Simulation summary

| formula | case | method | remark | E_ads before reaction (negative = bound) [eV] | reaction energy from separated reactants to separated products [eV] | E_rxn at the most stable site found (separated products vs. separated reactants) [eV] | energy change from separated reactants to products still adsorbed on the surface [eV] | E_des (product) [eV] |
|---|---|---|---|---|---|---|---|---|
| amorphous InGaZnO4 with 6.9 OH per nm² | reaction O-SiH2(NEt2)* + H2O → O-SiH2(OH)* + HNEt2 (co-reactant's ligand exchange; following O-H* + SiH2(NEt2)2 → O-SiH2(NEt2)* + HNEt2; the grafted Si is bonded to one O of the surface), 1.16 nm² cell | rev-vdW-DF2//r2SCAN+rVV10 | not checked against measurements; one patch of a glass that a learned potential made | -0.76 | -0.31 | -0.42 | -1.00 | 0.68 |